DFT results

Compound  Space group  Case  Theory  Remark  Hole mass (harmonic mean over directions) [m_e]
C4H9PO4Se  Pc  -  r2SCAN+D3(BJ)  -  1.474
SnGeS2Se2  Cm  +2% equibiaxial strain in (100)  rev-vdW-DF2  doubtful: the gap is so narrow that the bands may be inverted  0.539